Simulation summary

We ran WC on Al5InSbAs5 [Cm] (remark: doubtful: it includes the strain energy of another functional's geometry) and found that its enthalpy of mixing ΔH_mix from the Cm end members In6SbAs5 and Al6SbAs5 is 5.668 meV per atom.